First-principles data

crystal & symmetry & case & functional & remark & result \\
\hline
β-tungsten monoboride & Cmcm & under uniaxial strain of +1.2% in the [010] direction & r2SCAN+rVV10 & - & DOS near E_F (about ±0.2 eV) 0.381 states/eV per atom; average band velocity magnitude at E_F 6.930 10⁵ m/s \\
Zr4InO2S & P-6m2 & - & LDA & - & DOS near E_F (about ±0.2 eV) 0.602 states/eV per atom \\
orthorhombic Sn₇C & Pmm2 & under uniaxial strain of +0.75% in the [001] direction & MS2 & - & DOS near E_F (about ±0.2 eV) 0.186 states/eV per atom \\
cubic FeGaSn & F4̄3m & - & HSEsol & not the ground state; doubtful & DOS near E_F (about ±0.2 eV) 0.715 states/eV per atom; average band velocity magnitude at E_F 5.590 10⁵ m/s \\